DFT results

Compound; Space group; Functional; Result; expt.
BeSiN2; Pna21; r²SCAN; "electron density-of-states effective mass 1.50 m_e; m*_DOS,h 2.13 m_e; minimum energy separation to the next conduction band for states near the CBM 0.09 eV; effective electron mass mn* in the direction of lowest mass 0.44 m_e; effective electron mass mn* in the direction of largest mass 0.76 m_e; splitting between the spin-up and spin-down conduction band minima 0.00 eV"; -
BN; P6_3mc; a calculation of effective masses (r²SCAN on HSE06's structure, without spin-orbit coupling); "electron density-of-states effective mass 1.08 m_e; m*_DOS,h 1.56 m_e; ⟨mh*⟩ 0.96 m_e; minimum energy separation to the next conduction band for states near the CBM 0.33 eV; effective electron mass mn* in the direction of lowest mass 0.49 m_e; effective electron mass mn* in the direction of largest mass 0.52 m_e"; -
BaO7Pr2Sc2; P4_2/mnm; r²SCAN+rVV10; "electron density-of-states effective mass 1.23 m_e; m*_DOS,h 9.86 m_e; minimum energy separation to the next conduction band for states near the CBM 0.00 eV; effective electron mass mn* in the direction of lowest mass 0.56 m_e; effective electron mass mn* in the direction of largest mass 15.08 m_e; splitting between the spin-up and spin-down conduction band minima 0.00 eV"; -
SrNdGaO4; Pna21; r²SCAN; "electron density-of-states effective mass 0.66 m_e; m*_DOS,h 6.17 m_e; average hole effective mass (r2SCAN) 2.15 m_e; minimum energy separation to the next conduction band for states near the CBM 0.13 eV; effective electron mass mn* in the direction of lowest mass 0.56 m_e; effective electron mass mn* in the direction of largest mass 0.82 m_e"; -
Be2CN4Si3; P-4m2; a calculation of effective masses (r²SCAN on HSE06's structure, without spin-orbit coupling); "electron density-of-states effective mass 0.91 m_e; m*_DOS,h 4.85 m_e; ⟨mh*⟩ 0.89 m_e; minimum energy separation to the next conduction band for states near the CBM 0.00 eV; effective electron mass mn* in the direction of lowest mass 0.44 m_e; effective electron mass mn* in the direction of largest mass 1.56 m_e"; -
CdSSeZn; P222; r²SCAN, without spin-orbit coupling, at 300 K; "electron density-of-states effective mass 0.14 m_e; m*_DOS,h 0.84 m_e"; -
AlBeCuMgS4; I-4; r²SCAN; "electron density-of-states effective mass 0.44 m_e; m*_DOS,h 7.58 m_e; minimum energy separation to the next conduction band for states near the CBM 0.56 eV; effective electron mass mn* in the direction of lowest mass 0.37 m_e; effective electron mass mn* in the direction of largest mass 0.63 m_e; splitting between the spin-up and spin-down conduction band minima 0.00 eV"; -
La6XeO12; R-3; r²SCAN+rVV10; "electron density-of-states effective mass 1.84 m_e; m*_DOS,h 2.46 m_e; minimum energy separation to the next conduction band for states near the CBM 0.87 eV; effective electron mass mn* in the direction of lowest mass 1.39 m_e; effective electron mass mn* in the direction of largest mass 3.88 m_e; splitting between the spin-up and spin-down conduction band minima 0.00 eV"; -
CaMgS2; R-3m; r²SCAN+rVV10, without spin-orbit coupling, at 300 K; "electron density-of-states effective mass 1.12 m_e; m*_DOS,h 0.85 m_e"; -
Al2CuLiS4; P2_1; r²SCAN; "electron density-of-states effective mass 0.37 m_e; m*_DOS,h 2.43 m_e; minimum energy separation to the next conduction band for states near the CBM 0.13 eV; effective electron mass mn* in the direction of lowest mass 0.33 m_e; effective electron mass mn* in the direction of largest mass 0.43 m_e; splitting between the spin-up and spin-down conduction band minima 0.00 eV"; -
Cu2DyLuO4; P2/m; r²SCAN; "electron density-of-states effective mass 0.90 m_e; m*_DOS,h 14.15 m_e; average hole effective mass (r2SCAN) 2.93 m_e; minimum energy separation to the next conduction band for states near the CBM 0.25 eV; effective electron mass mn* in the direction of lowest mass 0.55 m_e; effective electron mass mn* in the direction of largest mass 0.91 m_e"; -
BaO3Pb2; P-3; r²SCAN; "electron density-of-states effective mass 5.02 m_e; m*_DOS,h 3.90 m_e; average hole effective mass (r2SCAN) 2.31 m_e; minimum energy separation to the next conduction band for states near the CBM 0.22 eV; effective electron mass mn* in the direction of lowest mass 1.63 m_e; effective electron mass mn* in the direction of largest mass 3.61 m_e"; -
Ge11Si5O32; Cmmm; r²SCAN; "electron density-of-states effective mass 0.34 m_e; m*_DOS,h 1.38 m_e; minimum energy separation to the next conduction band for states near the CBM 0.47 eV; effective electron mass mn* in the direction of lowest mass 0.32 m_e; effective electron mass mn* in the direction of largest mass 0.37 m_e; splitting between the spin-up and spin-down conduction band minima 0.00 eV"; -
DyNaO2; I4_1/amd; r²SCAN+rVV10; "electron density-of-states effective mass 0.74 m_e; m*_DOS,h 8.32 m_e; minimum energy separation to the next conduction band for states near the CBM 0.03 eV; effective electron mass mn* in the direction of lowest mass 0.47 m_e; effective electron mass mn* in the direction of largest mass 0.97 m_e; splitting between the spin-up and spin-down conduction band minima 0.00 eV"; -
ZnAl2S4; I-4; r²SCAN; "electron density-of-states effective mass 0.55 m_e; m*_DOS,h 3.95 m_e; minimum energy separation to the next conduction band for states near the CBM 0.11 eV; effective electron mass mn* in the direction of lowest mass 0.38 m_e; effective electron mass mn* in the direction of largest mass 0.86 m_e; splitting between the spin-up and spin-down conduction band minima 0.00 eV"; -
AlInO6Te; P312; r²SCAN+rVV10; "electron density-of-states effective mass 0.29 m_e; m*_DOS,h 21.31 m_e; minimum energy separation to the next conduction band for states near the CBM 4.35 eV; effective electron mass mn* in the direction of lowest mass 0.29 m_e; effective electron mass mn* in the direction of largest mass 0.31 m_e; splitting between the spin-up and spin-down conduction band minima 0.00 eV"; -
F6Li3Tl; P2_1/c; r²SCAN+rVV10; "electron density-of-states effective mass 0.89 m_e; m*_DOS,h 21.52 m_e; minimum energy separation to the next conduction band for states near the CBM 0.89 eV; effective electron mass mn* in the direction of lowest mass 0.90 m_e; effective electron mass mn* in the direction of largest mass 0.93 m_e; splitting between the spin-up and spin-down conduction band minima 0.00 eV"; -
B2Br3CdDy3F2H8O2; P3; r²SCAN+rVV10; "electron density-of-states effective mass 0.87 m_e; m*_DOS,h 2.91 m_e; minimum energy separation to the next conduction band for states near the CBM 1.88 eV; effective electron mass mn* in the direction of lowest mass 0.43 m_e; splitting between the spin-up and spin-down conduction band minima 0.00 eV; splitting between the lowest and next conduction bands at the conduction band minimum 1.96 eV"; -
Na3O6Pr2Y; Fddd; r²SCAN+rVV10; "electron density-of-states effective mass 0.43 m_e; m*_DOS,h 8.80 m_e; minimum energy separation to the next conduction band for states near the CBM 0.05 eV; effective electron mass mn* in the direction of lowest mass 0.35 m_e; effective electron mass mn* in the direction of largest mass 0.48 m_e; splitting between the spin-up and spin-down conduction band minima 0.00 eV"; -
BiGa2LaO6; Cmc2_1; r²SCAN; "electron density-of-states effective mass 0.61 m_e; m*_DOS,h 6.58 m_e; minimum energy separation to the next conduction band for states near the CBM 0.58 eV; effective electron mass mn* in the direction of lowest mass 0.50 m_e; effective electron mass mn* in the direction of largest mass 0.79 m_e; splitting between the spin-up and spin-down conduction band minima 0.00 eV"; -
GaAl3Ge4As4O24; Pmm2; r²SCAN+rVV10; "electron density-of-states effective mass 0.33 m_e; m*_DOS,h 1.39 m_e; minimum energy separation to the next conduction band for states near the CBM 1.49 eV; effective electron mass mn* in the direction of lowest mass 0.30 m_e; effective electron mass mn* in the direction of largest mass 0.36 m_e; splitting between the spin-up and spin-down conduction band minima 0.00 eV"; -
La3CuSiSe7; P63; r²SCAN+rVV10, without spin-orbit coupling, at 300 K; "electron density-of-states effective mass 1.26 m_e; m*_DOS,h 2.40 m_e"; -
scheelite-type YAsO4; I41/a; r²SCAN, without spin-orbit coupling, at 300 K; "electron density-of-states effective mass 0.53 m_e; m*_DOS,h 7.82 m_e"; -
B3C20Na3; Pm-3n; r²SCAN; "electron density-of-states effective mass 4.84 m_e; m*_DOS,h 3.81 m_e; minimum energy separation to the next conduction band for states near the CBM 0.00 eV; effective electron mass mn* in the direction of lowest mass 1.93 m_e; effective electron mass mn* in the direction of largest mass 1.93 m_e; splitting between the spin-up and spin-down conduction band minima 0.00 eV"; -
SiC; P6cc; a calculation of effective masses (r²SCAN on HSE06's structure, without spin-orbit coupling); "electron density-of-states effective mass 0.49 m_e; m*_DOS,h 2.84 m_e; minimum energy separation to the next conduction band for states near the CBM 0.53 eV; effective electron mass mn* in the direction of lowest mass 0.27 m_e; effective electron mass mn* in the direction of largest mass 0.69 m_e; splitting between the spin-up and spin-down conduction band minima 0.00 eV"; SiC (phase not stated): electron mass = 0.6 m_e
Mg4Ga6Se13; I-43m; r²SCAN+rVV10, without spin-orbit coupling, at 300 K; "electron density-of-states effective mass 0.20 m_e; m*_DOS,h 5.59 m_e"; -
HoAlTeO6; P312; r²SCAN+rVV10; "electron density-of-states effective mass 0.52 m_e; m*_DOS,h 13.49 m_e; minimum energy separation to the next conduction band for states near the CBM 3.35 eV; effective electron mass mn* in the direction of lowest mass 0.53 m_e; effective electron mass mn* in the direction of largest mass 0.57 m_e; splitting between the spin-up and spin-down conduction band minima 0.00 eV"; -
CaMg2AsP; P2/c; r²SCAN, without spin-orbit coupling, at 300 K; "electron density-of-states effective mass 1.64 m_e; m*_DOS,h 0.62 m_e"; -
H6MoO6Y6; R-3; r²SCAN+rVV10; "electron density-of-states effective mass 1.36 m_e; m*_DOS,h 12.17 m_e; minimum energy separation to the next conduction band for states near the CBM 0.90 eV; effective electron mass mn* in the direction of lowest mass 0.48 m_e; effective electron mass mn* in the direction of largest mass 2.32 m_e; splitting between the spin-up and spin-down conduction band minima 0.00 eV"; -
alpha-quartz O2Si; P3_121; r²SCAN; "electron density-of-states effective mass 0.50 m_e; m*_DOS,h 11.70 m_e; minimum energy separation to the next conduction band for states near the CBM 3.34 eV; effective electron mass mn* in the direction of lowest mass 0.50 m_e; effective electron mass mn* in the direction of largest mass 0.51 m_e; splitting between the spin-up and spin-down conduction band minima 0.00 eV"; O2Si (amorphous): electron mass = 0.5 m_e (film, tunnelling effective mass, thermally grown thin oxide, Fowler-Nordheim tunnelling)
Be6Mg2Se5Te3; Pm; r²SCAN+rVV10, without spin-orbit coupling, at 300 K; "electron density-of-states effective mass 0.62 m_e; m*_DOS,h 0.99 m_e"; -
Zn16PbSn7Si8P32; P-4; r²SCAN, without spin-orbit coupling, at 300 K; "electron density-of-states effective mass 0.32 m_e; m*_DOS,h 1.12 m_e"; -